Simulation summary

Within TASK, V_O near the SiO₂/4H-SiC(1-100) interface (layer: amorphous SiO₂, distance from interface 1: 4.4 Å, bonded atoms: 2 Si) (remark: one site in one model; shallow levels aren't counted) is found to have a thermodynamically stable charge state with EF at the 4H-SiC valence band maximum of 2 e and a lowest-formation-energy charge state at the 4H-SiC conduction band minimum of 0.00 e.